{"compound": "bare NiAl(110)", "system": "surface Ni atom (bonded to 6 Al and 4 Ni, and to O of the adsorbate; 0.1 Å below the adsorbate-free surface's top heavy atom) beside adsorbed atomic O, coverage 1.08 per nm²", "method": "r²SCAN on r²SCAN+rVV10 geometries", "Bader effective charge of nickel in the ground state [e]": -1.12, "Q_Bader of Ni (final state, incl. core-hole charge) [e]": -0.48}
{"compound": "bare Pnma-NiSi(010) (shortest cell edge along b)", "system": "surface Ni atom (bonded to 4 Si, and to C and Mo of the adsorbate; 0.1 Å above the adsorbate-free surface's top heavy atom) beside intact adsorbed Mo(CO)6, surface concentration Γ = 0.89 nm⁻²", "method": "r²SCAN on r²SCAN+rVV10 geometries", "remark": "the thin slab distorts; the surface is metastable, as it has a lower form; at best metastable, as a reacted form is lower; a bond of the surface opens", "Bader effective charge of nickel in the ground state [e]": -0.30, "Q_Bader of Ni (final state, incl. core-hole charge) [e]": 0.03}